Simulation summary

When CaMgCo2Al8 (#65) is calculated with r2SCAN, the D(E) averaged from about 0.4 eV below to about 0.4 eV above EF is 0.259 states/eV per atom.
When GaIn2Sb3 (#63) is calculated with PBEsol, the D(E) averaged from about 0.4 eV below to about 0.4 eV above EF is 0.546 states/eV per atom.
When Ga3Al3N4As2 (#25) (+2% uniaxial strain along [010]) is calculated with LDA, the D(E) averaged from about 0.4 eV below to about 0.4 eV above EF is 0.110 states/eV per atom.
When Ta2Mo2S5Se3 (#6) (-0.5% biaxial strain in the (001) plane) is calculated with PBE+D3(BJ) (remark: doubtful), the D(E) averaged from about 0.4 eV below to about 0.4 eV above EF is 0.463 states/eV per atom.
When InLiO (#12) is calculated with PBE, the D(E) averaged from about 0.4 eV below to about 0.4 eV above EF is 0.172 states/eV per atom.
When CuAlSiSe4 (#39) is calculated with LDA, the D(E) averaged from about 0.4 eV below to about 0.4 eV above EF is 0.202 states/eV per atom.
We ran PBEsol on LiRuSn4 (I4/mcm) and found that its D(E) averaged from about 0.4 eV below to about 0.4 eV above EF is 0.356 states/eV per atom.
When Al3V3N8 (P-6) is calculated with LDA, the D(E) averaged from about 0.4 eV below to about 0.4 eV above EF is 0.169 states/eV per atom.
When NbW3S8 (Pmm2) (-1% biaxial strain in the (010) plane) is calculated with vdW-DF-C09 (remark: doubtful), the D(E) averaged from about 0.4 eV below to about 0.4 eV above EF is 0.233 states/eV per atom.
When Ni9Ga3C (P4/mmm) is calculated with PBE (remark: doubtful: the average over energy may be far from the value at the Fermi level itself, and can even change the other way), the D(E) averaged from about 0.4 eV below to about 0.4 eV above EF is 0.694 states/eV per atom.
When Ta4AlC3 MAX phase (+2.4% biaxial strain in the (0001) plane, other dimensions held) is calculated with PBE, the D(E) averaged from about 0.4 eV below to about 0.4 eV above EF is 0.308 states/eV per atom.
When Sr3HfVO7 (#107) is calculated with PBE, the D(E) averaged from about 0.4 eV below to about 0.4 eV above EF is 0.216 states/eV per atom, the spin polarization P close to the Fermi level is 93.43 % and the highest spin moment of any atom is 1.071 Bohr magnetons.
When Ba3TaTi2O9 (#65) (+1% uniaxial strain along [001], other dimensions held) is calculated with PBEsol, the D(E) averaged from about 0.4 eV below to about 0.4 eV above EF is 0.192 states/eV per atom, the elastic strain energy is 1.324 meV/atom and the uniaxial tensile stress (negative in compression) is 3.220 GPa.
When Mn2AuGe (P4/mmm) is calculated with LDA, the D(E) averaged from about 0.4 eV below to about 0.4 eV above EF is 0.848 states/eV per atom and the highest spin moment of any atom is 3.398 Bohr magnetons.
When WTiO4 (#113) is calculated with PBEsol (remark: doubtful: the average over energy may be far from the value at the Fermi level itself, and can even change the other way), the D(E) averaged from about 0.4 eV below to about 0.4 eV above EF is 0.493 states/eV per atom.
We ran PBEsol on BaFe2P2I2 (Immm) (no spin) and found that its D(E) averaged from about 0.4 eV below to about 0.4 eV above EF is 0.839 states/eV per atom.
We ran PBEsol on Ba3Ag2 (R-3) (-1% uniaxial strain along [11-20]) and found that its D(E) averaged from about 0.4 eV below to about 0.4 eV above EF is 0.909 states/eV per atom, its elastic strain energy is 0.285 meV/atom and its uniaxial tensile stress (negative in compression) is -0.200 GPa.
When W4GaS8 (#216) (+1.5% biaxial strain in the (001) plane) is calculated with PBEsol (remark: doubtful: the average over energy may be far from the value at the Fermi level itself, and can even change the other way), the D(E) averaged from about 0.4 eV below to about 0.4 eV above EF is 0.373 states/eV per atom.
We ran PBE on La3Ni4Si4 (Immm) (-0.5% biaxial strain in the (001) plane) and found that its D(E) averaged from about 0.4 eV below to about 0.4 eV above EF is 0.785 states/eV per atom.
When Ti3W3Al2C4 (P-3m1) is calculated with LDA, the D(E) averaged from about 0.4 eV below to about 0.4 eV above EF is 0.361 states/eV per atom.
We ran r2SCAN on Fe2Te3 (#163) and found that its D(E) averaged from about 0.4 eV below to about 0.4 eV above EF is 0.764 states/eV per atom, its spin polarization P close to the Fermi level is -22.43 % and its highest spin moment of any atom is 2.580 Bohr magnetons.
We ran PBE on Fe13Co3 (#123) (-1.5% biaxial strain in the (001) plane) and found that its D(E) averaged from about 0.4 eV below to about 0.4 eV above EF is 0.666 states/eV per atom, its spin polarization P close to the Fermi level is -1.99 %, its highest spin moment of any atom is 2.593 Bohr magnetons, its elastic strain energy is 3.598 meV/atom and its mean in-plane normal stress in the tension-positive convention is -3.548 GPa.
When Co7Si4 (#187) is calculated with PBE, the D(E) averaged from about 0.4 eV below to about 0.4 eV above EF is 1.026 states/eV per atom, the spin polarization P close to the Fermi level is -20.30 % and the highest spin moment of any atom is 0.874 Bohr magnetons.
We ran PBE+D3(BJ) on WMo2ReS8 (#156) and found that its D(E) averaged from about 0.4 eV below to about 0.4 eV above EF is 0.254 states/eV per atom, its spin polarization P close to the Fermi level is 11.37 % and its highest spin moment of any atom is 0.252 Bohr magnetons.